We ran HSE06 hybrid DFT on Ga₃Al₂BP₆ in P3m1 (on the lattice of Ga3Al2BAs6) and found that its lowest q = 0 optical phonon frequency ν_opt (minus sign if imaginary) is 59.18 cm⁻¹.